Simulation summary

| crystal | symmetry | system | method | result |
|---|---|---|---|---|
| CaNi2Ge2 | I4/mmm | (103) surface, no spin | DFT-r2SCAN | electron work function 3.95 eV |
| Na$_4$WO$_5$ | P$\bar{1}$, #2 | - | DFT-r2SCAN | shear modulus G 48 GPa; modulus of elasticity in tension 117 GPa |